According to r2SCAN+rVV10, CaSc2Te4 (space group P2/m) has a net magnetization of 0.00 μB per atom. At the HSE06 hybrid DFT level, triclinic Li4O5W (space group #2) shows a net magnetization of 0.00 μB per atom. At the r2SCAN meta-GGA level, monoclinic Ni2Si7U3 (space group #6) shows a net magnetization of 0.00 μB per atom. According to r2SCAN meta-GGA, tetragonal As4Ga2MgSi (space group #121) has a net magnetization of 0.00 μB per atom.